First-principles data

formula, space group, case, method, remark, energy relative to the Fm-3m order [meV/atom]
tetragonal Ba2TiRuO6, P4/mmm, P4/mmm order with 33% unlike pairs, PET-OMat-S (machine-learned potential), -, 18.62
tetragonal Pd2AuTl, P4/mmm, -, PET-MAD-S 1.6 (machine-learned potential), -, 71.96
ScCu2Zn, Pm-3m, -, AM05, doubtful: it includes the strain energy of another functional's geometry, 78.41
cubic Sr2HgSn, Pm-3m, -, LAK, doubtful: it includes the strain energy of another functional's geometry, 81.78